Calculated properties

Task: estimate the r²SCAN+D3(BJ)-ATM result for a (0001) slab of Cu₃Mg₃Ca [P6₃/m] (6.3 Å thick).
Answer: vacuum work function 3.63 eV

Task: estimate the HLE17 result for a (110) slab of CrWNb₂C₂ [P4mm] (11.1 Å thick).
Answer: calculated E_g 0.00 eV

Q: What does r²SCAN+rVV10 give for CoGa4Al [I4/mcm]?
A: The density of states N(E) averaged over approximately E_F ± 0.4 eV is 0.370 states/eV per atom.

Q: What does HSE give for an antimony dopant on an aluminum site (Sb_Al) (next to 6 Al and 6 Co) in Al₅Co₂ [P6₃/mmc] (on 1 of 20 sublattice sites) (remark: doubtful: the average over energy may be far from the value at the Fermi level itself, and can even change the other way)?
A: The density of states N(E) averaged over approximately E_F ± 0.4 eV is 0.239 states/eV per atom.

Task: estimate the r²SCAN result for PbIr₂Ge [Pmc2₁].
Answer: ΔH_f 0.05 eV/atom

Task: estimate the r²SCAN result for a neutral oxygen interstitial (Oᵢ) in Zr₅CSb₃ [P6₃/mcm] (cell size N_atoms = 36).
Answer: density of states N(E) averaged over approximately E_F ± 0.4 eV 0.479 states/eV per atom

Task: estimate the GGA-PBEsol result for a (010) slab of Ga₂IrSr₂ [C2/m] (4.3 Å thick).
Answer: vacuum work function 2.18 eV

Q: What does GGA-PBEsol give for a (0001) slab of Mo₃BaTe₃ [P6₃/m] (9.1 Å thick)?
A: The density of states N(E) averaged over approximately E_F ± 0.2 eV is 0.376 states/eV per atom.